First-principles data

Q: What does HISS give for H_i in the interfacial region of GeO2 on Ge(111) (z = 1.2 Å into a-GeO2 (z = 0 at interface 1), nearest bonded atoms 1 O at q = +1 and 1 O at q = -1) (remark: one site in one model; shallow levels aren't counted; the H stays a proton, with its electrons on the stack's own atoms)?
A: The charge state of lowest formation energy with E_F at the germanium valence band edge is 1 e and the equilibrium defect charge for the Fermi level at E_C of Ge is -1 e.